Calculated properties

Formula; Case; Method; Remark; net growth per cycle (GPC) of Ni at 300 °C [atoms/nm²]
thermal Ni ALD on Ni(111) with (EtCp)2Ni dosed before H2O; doses: 10 Pa for 2 s then 100 Pa for 10 s, with 5 s purges; a mean-field microkinetic model on rev-vdW-DF2 (worse than guessing on published processes); "this model missed its lab check; may miss an oxide, with no Hubbard U; the model has no sink for the precursor's carbon, so any that stays limits growth; no growth of Ni, with solid C favoured; that may be false, as this functional puts deposition too far uphill; the cycles swing, perhaps falsely, and their mean is taken"; 0.040